Relaxed structures from a DFT study of Sc on Al's site next to Zr on Al's site in AlN (P63mc)

They can include metastable forms and reference structures, such as a clean host or a free molecule. Learned potentials proposed many of the starting structures, and made any amorphous part.

A periodic cell (Al148N150ScZr, charge +1), relaxed in r2SCAN:
300
Lattice="15.5355 0 0 -7.7677 13.4541 0 0 0 14.9367" pbc="T T T"
Al 0.004 1.797 0
Al 3.102 1.799 0
Al -1.545 4.496 0.002
Al 1.554 4.479 0
Al 4.656 4.483 -0.001
Al 7.756 4.5 0.003
Al 6.221 7.159 0.003
Al 9.321 7.176 -0.001
Al -6.201 12.56 0.002
N 0.002 1.796 1.9
N 3.099 1.798 1.9
N 6.188 1.823 1.897
N 9.316 1.795 1.904
N 12.449 1.824 1.899
N -1.551 4.484 1.902
N 1.552 4.477 1.9
N 4.656 4.483 1.899
N 7.763 4.488 1.905
N 10.874 4.487 1.902
N -0.014 7.137 1.9
N 3.118 7.139 1.897
N -3.108 7.175 1.902
N 6.214 7.171 1.905
N 9.32 7.176 1.9
N 1.551 9.692 1.85
N -4.662 9.868 1.902
N -1.548 9.87 1.902
N 4.658 9.862 1.904
N 7.768 9.866 1.902
N -6.214 12.561 1.902
N -3.148 12.566 1.899
N -0.153 12.643 1.85
N 3.231 12.63 1.931
N 6.25 12.562 1.899
Zr 1.531 11.648 2.43
Al 1.552 0.899 2.491
Al 4.644 0.906 2.491
Al 13.992 0.904 2.492
Al 7.727 0.964 2.497
Al 10.906 0.969 2.51
Al 0 3.587 2.491
Al 3.104 3.587 2.491
Al 6.204 3.605 2.495
Al 9.318 3.603 2.495
Al 12.435 3.607 2.497
Al -1.566 6.264 2.497
Al 1.553 6.261 2.491
Al 4.67 6.262 2.495
Al 7.77 6.281 2.495
Al 10.871 6.282 2.49
Al -0.041 8.899 2.498
Al 3.144 8.902 2.497
Al -3.116 8.965 2.49
Al 6.225 8.961 2.495
Al 9.321 8.966 2.49
Al -4.681 11.659 2.497
Al -1.636 11.662 2.498
Al 4.738 11.653 2.51
Al 7.787 11.658 2.497
N 1.552 0.897 4.391
N 4.659 0.898 4.391
N 7.766 0.897 4.395
N 10.875 0.906 4.405
N 13.979 0.896 4.395
N -0.002 3.588 4.391
N 3.106 3.588 4.391
N 6.213 3.59 4.393
N 9.319 3.588 4.394
N 12.428 3.592 4.396
N -1.557 6.279 4.394
N 1.553 6.279 4.391
N 4.661 6.277 4.393
N 7.768 6.28 4.392
N 10.874 6.28 4.39
N -3.106 8.971 4.389
N 0 8.968 4.393
N 3.105 8.969 4.395
N 6.212 8.969 4.394
N 9.321 8.969 4.39
N -4.663 11.659 4.395
N -1.555 11.663 4.393
N 4.668 11.658 4.405
N 7.77 11.659 4.396
N 1.549 11.659 4.495
Al 0.001 1.796 4.981
Al 3.103 1.796 4.982
Al 6.205 1.802 4.988
Al 9.32 1.801 4.997
Al 12.435 1.804 4.995
Al -1.553 4.485 4.985
Al 1.553 4.482 4.982
Al 4.658 4.484 4.985
Al 7.766 4.488 4.983
Al 10.874 4.489 4.983
Al -3.11 7.175 4.983
Al -0.003 7.165 4.988
Al 3.108 7.165 4.988
Al 6.215 7.173 4.983
Al 9.321 7.176 4.982
Al 1.552 9.827 5.034
Al -4.663 9.865 4.982
Al -1.559 9.864 4.99
Al 4.665 9.863 4.997
Al 7.77 9.865 4.983
Al -6.214 12.559 4.985
Al -3.119 12.561 4.988
Al -0.035 12.577 5.035
Al 3.14 12.577 5.024
Al 6.225 12.56 4.995
N 0 1.795 6.878
N 3.106 1.794 6.879
N 6.213 1.795 6.883
N 9.321 1.792 6.895
N 12.426 1.795 6.892
N -1.553 4.485 6.881
N 1.553 4.485 6.879
N 4.659 4.485 6.881
N 7.766 4.485 6.88
N 10.873 4.487 6.88
N -3.108 7.177 6.88
N -0.001 7.177 6.884
N 3.106 7.176 6.883
N 6.213 7.175 6.88
N 9.321 7.176 6.879
N -4.661 9.866 6.88
N -1.553 9.868 6.886
N 1.552 9.861 6.913
N 4.657 9.869 6.895
N 7.768 9.866 6.88
N -6.214 12.559 6.881
N -3.107 12.557 6.884
N -0.006 12.56 6.913
N 3.113 12.561 6.909
N 6.212 12.556 6.892
Al 1.553 0.898 7.47
Al 4.657 0.899 7.472
Al 7.762 0.906 7.488
Al 10.876 0.901 7.496
Al 13.986 0.9 7.472
Al 0 3.588 7.47
Al 3.105 3.588 7.471
Al 6.212 3.591 7.471
Al 9.32 3.594 7.471
Al 12.427 3.594 7.471
Al -1.557 6.278 7.47
Al 1.553 6.276 7.472
Al 4.662 6.277 7.471
Al 7.768 6.28 7.469
Al 10.873 6.281 7.471
Al -3.111 8.968 7.472
Al -0.008 8.964 7.488
Al 3.111 8.962 7.488
Al 6.218 8.967 7.471
Al 9.321 8.968 7.471
Al -4.664 11.659 7.47
Al -1.563 11.658 7.488
Al 1.556 11.663 7.494
Al 4.664 11.661 7.496
Al 7.772 11.658 7.471
N 1.553 0.898 9.368
N 4.658 0.898 9.369
N 7.762 0.899 9.381
N 10.874 0.892 9.401
N 13.986 0.9 9.366
N 0 3.588 9.368
N 3.106 3.588 9.368
N 6.213 3.589 9.368
N 9.32 3.594 9.366
N 12.427 3.593 9.366
N -1.556 6.28 9.367
N 1.553 6.277 9.369
N 4.66 6.278 9.368
N 7.768 6.28 9.366
N 10.874 6.28 9.369
N -3.11 8.969 9.369
N -0.004 8.968 9.382
N 3.105 8.965 9.381
N 6.218 8.967 9.366
N 9.321 8.969 9.369
N -4.662 11.659 9.367
N -1.557 11.659 9.382
N 1.557 11.663 9.403
N 4.655 11.663 9.401
N 7.771 11.658 9.366
Al 0.003 1.797 9.959
Al 3.104 1.796 9.958
Al 6.205 1.799 9.96
Al 9.313 1.806 9.955
Al 12.44 1.803 9.952
Al -1.553 4.487 9.955
Al 1.553 4.483 9.958
Al 4.658 4.484 9.957
Al 7.765 4.489 9.956
Al 10.874 4.489 9.958
Al -3.109 7.175 9.958
Al -0.002 7.168 9.958
Al 3.106 7.167 9.96
Al 6.215 7.173 9.956
Al 9.32 7.176 9.958
Al -4.663 9.866 9.958
Al -1.561 9.863 9.962
Al 1.551 9.859 9.968
Al 4.666 9.854 9.955
Al 7.77 9.865 9.958
Al -6.213 12.559 9.955
Al -3.116 12.56 9.958
Al -0.008 12.56 9.968
Al 3.106 12.558 10.007
Al 6.227 12.564 9.952
N 9.305 1.813 11.844
N 12.447 1.81 11.843
N 4.668 9.844 11.844
N 6.236 12.566 11.843
N 0.003 1.797 11.858
N 3.104 1.796 11.857
N 6.205 1.799 11.858
N -1.549 4.488 11.852
N 1.553 4.483 11.857
N 4.657 4.484 11.855
N 7.762 4.49 11.854
N 10.874 4.487 11.858
N -3.109 7.175 11.857
N -0.002 7.165 11.853
N 3.106 7.166 11.858
N 6.215 7.17 11.854
N 9.32 7.176 11.858
N -4.663 9.867 11.857
N -1.561 9.863 11.859
N 1.549 9.853 11.873
N 7.769 9.866 11.858
N -6.21 12.561 11.852
N -3.118 12.563 11.853
N -0.015 12.561 11.873
N 3.105 12.557 11.967
Al 1.554 0.898 12.445
Al 4.653 0.9 12.445
Al 7.76 0.914 12.435
Al 13.988 0.901 12.442
Al 10.876 0.967 12.415
Al 0 3.589 12.445
Al 3.106 3.588 12.445
Al 6.21 3.594 12.444
Al 9.314 3.605 12.447
Al 12.434 3.603 12.444
Al -1.557 6.276 12.444
Al 1.552 6.272 12.445
Al 4.663 6.274 12.444
Al 7.767 6.28 12.446
Al 10.873 6.282 12.447
Al -0.019 8.95 12.436
Al -3.116 8.966 12.448
Al 3.117 8.956 12.435
Al 6.225 8.956 12.447
Al 9.322 8.968 12.447
Al 4.721 11.628 12.415
Al -4.666 11.66 12.444
Al -1.581 11.656 12.436
Al 7.783 11.659 12.444
Al 1.507 11.635 12.457
N 1.554 0.898 14.347
N 4.655 0.9 14.348
N 7.762 0.919 14.336
N 13.979 0.897 14.349
N 10.878 1.094 14.29
N 0 3.589 14.347
N 3.106 3.588 14.346
N 6.21 3.596 14.345
N 9.304 3.627 14.348
N 12.443 3.629 14.342
N -1.561 6.277 14.343
N 1.552 6.274 14.348
N 4.665 6.272 14.345
N 7.769 6.281 14.346
N 10.873 6.286 14.347
N -0.037 8.927 14.333
N 6.239 8.937 14.348
N -3.116 8.966 14.349
N 3.122 8.956 14.336
N 9.325 8.966 14.347
N 4.832 11.566 14.29
N -4.667 11.657 14.343
N -1.609 11.651 14.333
N 7.81 11.654 14.342
N 1.41 11.578 14.392
Sc 3.16 12.589 14.77
Al 6.199 1.811 14.932
Al 9.302 1.85 14.93
Al 12.454 1.855 14.933
Al 10.875 4.498 14.933
Al -0.013 7.147 14.934
Al -3.11 7.174 14.935
Al 3.113 7.155 14.932
Al 1.525 9.77 14.88
Al 4.699 9.824 14.93
Al -4.665 9.866 14.935
Al -1.568 9.859 14.926
Al 7.778 9.861 14.933
Al -3.139 12.562 14.934
Al -0.098 12.582 14.88
Al 6.279 12.551 14.933

A periodic cell (Al148N150ScZr, net moment 1 μB), relaxed in r2SCAN:
300
Lattice="15.5355 0 0 -7.7677 13.4541 0 0 0 14.9367" pbc="T T T"
Al 0 1.798 0.001
Al 3.1 1.798 0.001
Al 6.199 1.809 0.003
Al -1.556 4.481 0.005
Al 1.55 4.481 0.001
Al 4.667 4.464 0.004
Al 7.761 4.492 0.002
Al -0.039 7.138 0
Al 6.227 7.165 0.002
Al 9.32 7.175 0
Al -4.679 9.87 0.002
Al 4.717 9.865 0.007
Al 7.782 9.867 0.001
Al -6.201 12.565 0.005
Al -3.134 12.566 0.004
N 0 1.796 1.902
N 3.105 1.796 1.902
N 6.212 1.793 1.904
N 9.319 1.798 1.905
N 12.431 1.801 1.905
N -1.552 4.485 1.905
N 1.553 4.488 1.902
N 4.659 4.48 1.904
N 7.764 4.485 1.904
N 10.874 4.485 1.902
N -3.109 7.176 1.902
N -0.006 7.172 1.903
N 3.111 7.176 1.899
N 6.216 7.17 1.906
N 9.321 7.176 1.902
N -4.664 9.87 1.904
N -1.559 9.865 1.905
N 4.674 9.857 1.924
N 7.774 9.868 1.905
N -6.21 12.562 1.905
N -3.109 12.559 1.905
N 0.003 12.552 1.898
N 6.219 12.555 1.902
N 1.546 9.843 2.06
N 3.118 12.573 2.072
Al 1.552 0.899 2.492
Al 4.657 0.899 2.492
Al 7.77 0.899 2.494
Al 10.878 0.923 2.528
Al 13.98 0.897 2.491
Al -0.001 3.588 2.492
Al 3.105 3.587 2.492
Al 6.215 3.586 2.494
Al 9.319 3.591 2.491
Al 12.428 3.591 2.494
Al -1.561 6.273 2.496
Al 1.552 6.279 2.494
Al 4.668 6.272 2.496
Al 7.77 6.276 2.493
Al 10.873 6.278 2.49
Al -0.037 8.946 2.543
Al -3.117 8.968 2.494
Al 6.23 8.962 2.5
Al 9.322 8.968 2.493
Al -4.662 11.662 2.495
Al -1.556 11.66 2.496
Al 4.677 11.653 2.536
Al 7.773 11.661 2.494
Al 3.144 8.952 2.555
Al 1.557 11.677 2.562
N 1.553 0.899 4.391
N 4.658 0.898 4.39
N 7.767 0.896 4.396
N 10.876 0.919 4.425
N 13.982 0.898 4.394
N 0 3.589 4.391
N 3.106 3.588 4.391
N 6.214 3.588 4.392
N 9.319 3.592 4.392
N 12.429 3.592 4.393
N -1.555 6.278 4.394
N 1.553 6.281 4.395
N 4.661 6.276 4.394
N 7.77 6.277 4.391
N 10.875 6.279 4.39
N -3.11 8.969 4.393
N -0.016 8.959 4.428
N 3.12 8.961 4.436
N 6.222 8.964 4.401
N 9.323 8.968 4.391
N -4.661 11.66 4.392
N -1.555 11.659 4.398
N 1.54 11.662 4.447
N 4.678 11.65 4.431
N 7.772 11.661 4.393
Al 0 1.795 4.979
Al 3.105 1.795 4.98
Al 6.212 1.795 4.978
Al 9.318 1.802 4.991
Al 12.433 1.802 4.992
Al -1.554 4.484 4.982
Al 1.553 4.483 4.98
Al 4.661 4.481 4.981
Al 7.768 4.486 4.98
Al 10.874 4.486 4.98
Al -3.11 7.175 4.982
Al -0.005 7.166 4.998
Al 3.11 7.164 5
Al 6.218 7.171 4.982
Al 9.322 7.175 4.981
Al -4.663 9.867 4.981
Al -1.564 9.867 4.996
Al 1.549 9.861 4.995
Al 4.676 9.861 5.009
Al 7.774 9.866 4.981
Al -6.212 12.559 4.98
Al -3.111 12.559 4.979
Al -0.009 12.562 5.004
Al 3.112 12.565 4.979
Al 6.224 12.56 4.993
N 0.002 1.796 6.877
N 3.106 1.795 6.878
N 6.21 1.796 6.875
N 9.318 1.799 6.886
N 12.432 1.798 6.888
N -1.553 4.485 6.88
N 1.553 4.483 6.878
N 4.66 4.482 6.878
N 7.767 4.485 6.879
N 10.874 4.486 6.879
N -3.109 7.175 6.88
N -0.002 7.171 6.892
N 3.108 7.168 6.893
N 6.216 7.171 6.879
N 9.322 7.175 6.88
N -4.662 9.867 6.879
N -1.559 9.865 6.89
N 1.552 9.862 6.897
N 4.665 9.862 6.903
N 7.772 9.866 6.878
N -6.212 12.56 6.877
N -3.112 12.56 6.876
N -0.005 12.559 6.9
N 3.108 12.559 6.888
N 6.221 12.561 6.888
Al 1.553 0.898 7.468
Al 4.658 0.899 7.466
Al 7.763 0.906 7.466
Al 10.875 0.9 7.468
Al 13.986 0.902 7.469
Al -0.001 3.587 7.469
Al 3.106 3.587 7.468
Al 6.214 3.588 7.467
Al 9.321 3.592 7.47
Al 12.427 3.591 7.47
Al -1.559 6.276 7.472
Al 1.551 6.271 7.472
Al 4.667 6.273 7.469
Al 7.77 6.277 7.47
Al 10.873 6.278 7.471
Al -3.113 8.967 7.472
Al -0.003 8.968 7.476
Al 3.107 8.965 7.475
Al 6.225 8.964 7.468
Al 9.322 8.968 7.47
Al -4.662 11.661 7.467
Al -1.564 11.661 7.467
Al 1.556 11.66 7.475
Al 4.664 11.666 7.468
Al 7.774 11.659 7.468
N 1.553 0.898 9.366
N 4.657 0.899 9.365
N 7.762 0.909 9.355
N 10.874 0.9 9.369
N 13.986 0.904 9.362
N -0.001 3.588 9.367
N 3.106 3.588 9.367
N 6.214 3.589 9.364
N 9.321 3.593 9.366
N 12.426 3.592 9.366
N -1.559 6.277 9.368
N 1.55 6.271 9.365
N 4.669 6.273 9.363
N 7.77 6.277 9.368
N 10.874 6.278 9.369
N -3.113 8.966 9.368
N -0.004 8.968 9.38
N 3.107 8.962 9.377
N 6.227 8.962 9.36
N 9.323 8.967 9.368
N -4.663 11.66 9.365
N -1.568 11.66 9.356
N 1.554 11.658 9.389
N 4.666 11.665 9.367
N 7.775 11.657 9.362
Al 9.316 1.799 9.949
Al 3.11 7.157 9.94
Al -1.566 9.871 9.948
Al 4.677 9.864 9.928
Al -0.022 12.57 9.924
Al 6.228 12.564 9.942
Al 0.001 1.796 9.959
Al 3.105 1.794 9.957
Al 6.209 1.797 9.955
Al 12.432 1.798 9.951
Al -1.556 4.483 9.957
Al 1.552 4.48 9.959
Al 4.662 4.48 9.955
Al 7.767 4.485 9.957
Al 10.874 4.485 9.96
Al -3.111 7.175 9.96
Al -0.004 7.166 9.951
Al 6.219 7.173 9.958
Al 9.321 7.175 9.959
Al -4.664 9.868 9.957
Al 1.553 9.856 9.963
Al 7.772 9.866 9.958
Al -6.213 12.559 9.956
Al -3.115 12.561 9.955
Al 3.118 12.564 9.961
N 9.307 1.8 11.842
N 12.439 1.802 11.843
N 3.113 7.141 11.831
N -0.005 7.16 11.846
N -1.572 9.876 11.843
N 4.688 9.857 11.811
N -0.045 12.582 11.802
N 6.242 12.57 11.829
N 0.002 1.798 11.858
N 3.103 1.797 11.856
N 6.203 1.8 11.852
N -1.554 4.483 11.854
N 1.552 4.482 11.859
N 4.66 4.476 11.852
N 7.764 4.486 11.855
N 10.873 4.484 11.859
N -3.11 7.176 11.859
N 6.217 7.172 11.857
N 9.321 7.176 11.858
N 1.558 9.845 11.892
N -4.666 9.87 11.855
N 7.773 9.868 11.856
N -6.21 12.562 11.853
N -3.12 12.564 11.853
N 3.122 12.562 11.875
Al 1.508 11.694 12.346
Al 1.552 0.899 12.446
Al 4.654 0.901 12.445
Al 7.756 0.907 12.437
Al 10.874 0.932 12.439
Al 13.983 0.899 12.442
Al -0.003 3.588 12.447
Al 3.106 3.587 12.446
Al 6.213 3.587 12.446
Al 9.317 3.591 12.449
Al 12.428 3.589 12.448
Al -1.562 6.271 12.446
Al 1.552 6.274 12.439
Al 4.671 6.263 12.441
Al 7.77 6.277 12.449
Al 10.872 6.277 12.45
Al -0.044 8.949 12.416
Al 3.163 8.932 12.368
Al -3.12 8.97 12.448
Al 9.321 8.969 12.449
Al 4.71 11.645 12.403
Al -4.665 11.663 12.447
Al -1.57 11.669 12.438
Al 7.778 11.663 12.446
Al 6.227 8.965 12.453
N 3.283 8.839 14.25
N 1.347 11.75 14.182
N 1.553 0.902 14.348
N 4.65 0.904 14.349
N 7.742 0.934 14.342
N 13.985 0.904 14.348
N 10.871 1.05 14.304
N 0 3.591 14.349
N 3.104 3.59 14.348
N 6.213 3.589 14.346
N 9.305 3.616 14.347
N 12.436 3.611 14.347
N 4.69 6.237 14.343
N -1.575 6.257 14.345
N 1.55 6.282 14.349
N 7.773 6.276 14.347
N 10.87 6.279 14.348
N -0.154 8.896 14.3
N -3.149 8.965 14.347
N 9.322 8.965 14.347
N 4.851 11.589 14.261
N -4.666 11.662 14.347
N -1.606 11.664 14.344
N 7.814 11.66 14.346
N 6.255 8.945 14.353
Al 9.311 1.827 14.932
Al 12.432 1.826 14.935
Al 10.871 4.487 14.934
Al 3.15 7.102 14.932
Al -3.119 7.173 14.935
Al -1.616 9.868 14.934
Zr 1.639 9.864 14.911
Sc 3.128 12.497 14.916
Al -0.088 12.608 14.927
Al 6.273 12.558 14.931

A periodic cell (Al148N150ScZr, charge -1, net moment 2 μB), relaxed in r2SCAN:
300
Lattice="15.5355 0 0 -7.7677 13.4541 0 0 0 14.9367" pbc="T T T"
Al -0.001 1.793 0.001
Al 3.106 1.794 -0.001
Al 6.213 1.795 0.001
Al 9.319 1.795 0.004
Al 12.428 1.794 0
Al 4.66 4.484 0.001
Al 7.767 4.485 0.004
Al 10.873 4.485 0.001
Al 6.213 7.174 0.004
Al 9.32 7.175 0.001
Al 1.546 9.863 0.032
Al 7.767 9.866 0
Al -6.216 12.557 0.001
Al 6.214 12.558 0.006
N -0.002 1.79 1.899
N 3.103 1.792 1.896
N 6.209 1.796 1.897
N 9.317 1.794 1.903
N 12.43 1.793 1.895
N -1.557 4.47 1.884
N 1.552 4.471 1.888
N 4.66 4.48 1.897
N 7.765 4.484 1.902
N 10.872 4.483 1.899
N -3.115 7.171 1.885
N -0.006 7.154 1.883
N 3.112 7.156 1.873
N 6.212 7.173 1.903
N 9.318 7.174 1.899
N -4.676 9.871 1.884
N -1.575 9.872 1.883
N 4.673 9.872 1.882
N 7.767 9.868 1.895
N -6.219 12.558 1.899
N -3.121 12.563 1.888
N -0.015 12.571 1.873
N 3.118 12.566 1.882
N 6.214 12.557 1.904
N 1.538 9.858 1.973
Al 1.551 0.896 2.489
Al 4.657 0.899 2.487
Al 7.761 0.899 2.497
Al 10.876 0.9 2.491
Al 13.979 0.896 2.492
Al -0.003 3.584 2.487
Al 3.106 3.584 2.487
Al 6.211 3.587 2.492
Al 9.319 3.587 2.494
Al 12.425 3.584 2.487
Al -1.568 6.262 2.474
Al 1.56 6.268 2.467
Al 4.659 6.272 2.497
Al 7.765 6.278 2.494
Al 10.871 6.277 2.49
Al -0.059 8.936 2.508
Al 3.143 8.943 2.477
Al -3.129 8.966 2.474
Al 6.217 8.969 2.491
Al 9.316 8.97 2.487
Al -4.666 11.66 2.487
Al -1.56 11.671 2.467
Al 1.548 11.705 2.477
Al 4.656 11.658 2.492
Al 7.765 11.659 2.492
N 3.278 8.869 4.332
N 1.552 11.859 4.332
N 1.551 0.896 4.389
N 4.653 0.906 4.384
N 7.747 0.927 4.396
N 10.889 0.934 4.385
N 13.981 0.896 4.392
N -0.003 3.579 4.389
N 3.111 3.577 4.384
N 6.214 3.588 4.391
N 9.318 3.591 4.391
N 12.418 3.579 4.382
N -1.598 6.218 4.358
N 1.575 6.247 4.355
N 4.676 6.247 4.396
N 7.769 6.274 4.391
N 10.866 6.274 4.389
N -0.229 8.838 4.381
N -3.182 8.962 4.358
N 6.253 8.964 4.385
N 9.309 8.965 4.382
N -4.67 11.663 4.389
N -1.571 11.696 4.355
N 4.658 11.659 4.395
N 7.766 11.661 4.392
Al -0.02 7.068 4.936
Al -1.657 9.903 4.936
Sc 1.555 9.868 4.929
Al -0.001 1.789 4.982
Al 3.103 1.792 4.98
Al 6.204 1.803 4.983
Al 9.318 1.796 4.978
Al 12.432 1.801 4.983
Al -1.569 4.459 4.981
Al 1.559 4.468 4.977
Al 4.663 4.472 4.983
Al 7.765 4.484 4.979
Al 10.873 4.483 4.977
Al -3.107 7.176 4.964
Al 3.119 7.152 4.989
Al 6.214 7.172 4.978
Al 9.318 7.176 4.977
Al -4.691 9.867 4.981
Al 4.704 9.852 4.987
Al 7.776 9.866 4.983
Al -6.22 12.559 4.982
Al -3.119 12.571 4.977
Al -0.015 12.58 4.989
Al 3.116 12.603 4.987
Al 6.211 12.556 4.984
N -0.012 6.894 6.81
N -1.804 9.998 6.81
N 0 1.786 6.88
N 3.104 1.792 6.88
N 6.209 1.802 6.886
N 9.32 1.803 6.885
N 12.436 1.801 6.883
N -1.579 4.432 6.88
N 1.577 4.434 6.876
N 4.665 4.477 6.886
N 7.767 4.485 6.881
N 10.871 4.483 6.881
N -3.108 7.176 6.875
N 3.115 7.168 6.9
N 6.221 7.171 6.885
N 9.318 7.174 6.881
N -4.72 9.872 6.88
N 4.743 9.869 6.886
N 7.777 9.87 6.883
N -6.221 12.562 6.88
N -3.14 12.604 6.876
N -0.003 12.568 6.9
N 3.15 12.628 6.886
N 6.221 12.561 6.884
N 1.846 10.035 7.026
Zr 0.035 8.99 7.101
Al 1.553 0.897 7.469
Al 4.652 0.915 7.475
Al 7.764 0.909 7.477
Al 10.888 0.93 7.481
Al 13.982 0.897 7.47
Al 0 3.579 7.464
Al 3.118 3.572 7.475
Al 6.217 3.59 7.474
Al 9.318 3.592 7.47
Al 12.417 3.575 7.478
Al -1.583 6.213 7.476
Al 1.576 6.217 7.472
Al 4.669 6.27 7.477
Al 7.77 6.274 7.47
Al 10.872 6.278 7.465
Al -3.179 8.977 7.476
Al 3.215 8.973 7.519
Al 6.249 8.965 7.481
Al 9.304 8.966 7.478
Al -4.669 11.665 7.464
Al -1.596 11.711 7.472
Al 4.663 11.662 7.47
Al 7.767 11.661 7.47
Al 1.611 11.753 7.519
N 1.555 0.898 9.371
N 4.659 0.903 9.376
N 7.766 0.91 9.378
N 10.881 0.914 9.383
N 13.983 0.9 9.372
N 0.001 3.586 9.369
N 3.112 3.584 9.376
N 6.217 3.59 9.374
N 9.321 3.593 9.372
N 12.426 3.59 9.378
N -1.558 6.272 9.374
N 1.563 6.269 9.374
N 4.671 6.271 9.378
N 7.772 6.277 9.372
N 10.875 6.279 9.367
N -3.116 8.97 9.374
N 0.016 8.979 9.405
N 3.155 8.954 9.416
N 6.232 8.967 9.383
N 9.322 8.967 9.378
N -4.662 11.663 9.369
N -1.557 11.674 9.374
N 1.564 11.71 9.416
N 4.664 11.663 9.379
N 7.77 11.66 9.372
Al 0.006 7.192 9.94
Al -1.536 9.864 9.94
Al 1.569 9.876 9.917
Al 0.001 1.794 9.957
Al 3.106 1.794 9.964
Al 6.213 1.799 9.963
Al 9.322 1.8 9.964
Al 12.433 1.8 9.967
Al -1.551 4.484 9.962
Al 1.555 4.482 9.961
Al 4.664 4.482 9.963
Al 7.769 4.486 9.962
Al 10.875 4.488 9.96
Al -3.105 7.177 9.956
Al 3.115 7.169 9.972
Al 6.22 7.174 9.964
Al 9.323 7.174 9.96
Al -4.66 9.869 9.962
Al 4.681 9.869 9.981
Al 7.775 9.868 9.967
Al -6.214 12.559 9.957
Al -3.11 12.56 9.961
Al -0.002 12.568 9.972
Al 3.119 12.574 9.981
Al 6.217 12.559 9.959
N 0.001 1.793 11.857
N 3.106 1.793 11.862
N 6.213 1.797 11.861
N 9.322 1.799 11.862
N 12.432 1.797 11.864
N -1.553 4.482 11.86
N 1.554 4.48 11.859
N 4.662 4.483 11.861
N 7.768 4.485 11.862
N 10.874 4.486 11.86
N -3.108 7.175 11.857
N 0.002 7.171 11.855
N 3.11 7.171 11.872
N 6.218 7.174 11.862
N 9.321 7.175 11.86
N -4.663 9.869 11.86
N -1.557 9.871 11.855
N 1.567 9.875 11.85
N 4.673 9.871 11.878
N 7.772 9.869 11.864
N -6.215 12.559 11.857
N -3.111 12.561 11.859
N -0.003 12.563 11.872
N 3.117 12.566 11.878
N 6.219 12.561 11.859
Al 1.553 0.897 12.448
Al 4.66 0.898 12.448
Al 7.767 0.901 12.449
Al 13.984 0.898 12.45
Al 0 3.586 12.445
Al 3.108 3.587 12.448
Al 12.428 3.59 12.448
Al -1.55 6.281 12.439
Al 1.551 6.277 12.443
Al 4.664 6.277 12.449
Al 10.876 6.28 12.447
Al -3.104 8.972 12.439
Al 0.011 8.976 12.423
Al 3.105 8.975 12.447
Al 9.323 8.969 12.448
Al -4.662 11.662 12.445
Al -1.557 11.66 12.443
Al 1.557 11.656 12.447
Al 7.769 11.662 12.45
Al 10.876 0.904 12.453
Al 6.215 3.589 12.451
Al 9.321 3.59 12.452
Al 7.769 6.278 12.452
Al 6.22 8.968 12.453
Al 4.668 11.665 12.454
N 1.552 0.896 14.347
N 4.659 0.9 14.345
N 7.767 0.904 14.344
N 10.873 0.903 14.348
N 13.982 0.896 14.348
N -0.001 3.583 14.342
N 3.108 3.586 14.345
N 6.215 3.588 14.349
N 9.32 3.589 14.35
N 12.425 3.587 14.344
N -1.557 6.275 14.338
N 1.552 6.272 14.34
N 4.666 6.275 14.344
N 7.767 6.277 14.35
N 10.871 6.277 14.344
N -3.112 8.968 14.338
N 0.002 8.971 14.343
N 6.218 8.965 14.348
N 9.319 8.967 14.344
N -4.666 11.662 14.342
N -1.56 11.663 14.34
N 4.666 11.664 14.347
N 7.767 11.661 14.348
N 3.102 8.973 14.358
N 1.553 11.654 14.358
Al -1.555 4.482 14.928
Al 1.552 4.48 14.93
Al -3.11 7.175 14.927
Al -0.002 7.173 14.924
Al 3.108 7.169 14.923
Al -4.664 9.868 14.928
Al -1.557 9.867 14.924
Al 4.664 9.869 14.93
Al -3.112 12.559 14.93
Al -0.005 12.561 14.923
Al 3.111 12.56 14.93
